DFT-r2SCAN run on PrPtSb in P6_3mc, no. 186 finished: mass density = 10.20 g cm⁻³, decomposition energy (negative if stable) = 11 meV per atom, electronic density of states at the Fermi level N(EF) = 0.26 per eV per atom
r2SCAN+rVV10 run on CoGa7Sb8 in F-43m, no. 216 finished: volume = 27.9 Å3/atom